First-principles data

Compound  Symmetry  System  Functional  Remark  Work function [eV]
YNi2Ge  P63/mmc  (10-10) surface, 7.0 Å film  HSE06 hybrid DFT  -  3.37
SrIr2Si2  I4/mmm  (100) slab, film thickness 12.3 Å  GGA-PBEsol  -  4.05
VRh  Cmmm  (100) slab, film thickness 8.6 Å  vdW-DF  -  4.18
GdCuGa3  I4mm  (100) slab, film thickness 4.1 Å  PBEsol+SOC  -  4.35
AgCuAu2Sn2  Cmme  (110) slab, film thickness 8.0 Å  GGA-PBEsol  -  4.56
La2ScZn  P4mm  (110) slab, film thickness 10.0 Å  r²SCAN+SOC  -  2.95
CuGeP2  I-42d  (110) surface, 3.7 Å film  HSE06 hybrid DFT  -  5.54
Mg2YAu  Cmcm  (110) slab, film thickness 12.1 Å  DFT-LDA  -  3.91
Sc3RhAl3Si2  P-62m  (10-10) slab, film thickness 22.8 Å  r²SCAN+rVV10  -  3.52
LaCoSi3  I4mm  (100) slab, film thickness 6.2 Å  r2SCAN meta-GGA  -  3.92
Ti3In  Pm-3m  (111) surface, 4.7 Å film  vdW-DF3-opt2  -  4.42
Ni6Cu5Al  Immm  (001) slab, film thickness 10.7 Å  HSE06 hybrid DFT  -  4.68
Ni5Ge  Cmme  (110) slab, film thickness 4.0 Å  BEEF-vdW  -  5.09
Sr2Pd2Bi3  -  (100) film, about 11 Å thick (on the ordered crystal's own axes)  DFT-LDA  -  2.95
BaGaSbF  P4/nmm  (100) slab, film thickness 7.2 Å  r2SCAN meta-GGA  doubtful  3.05
CeIrGe3  I4mm  (100) slab, film thickness 4.4 Å  r2SCAN meta-GGA  -  4.52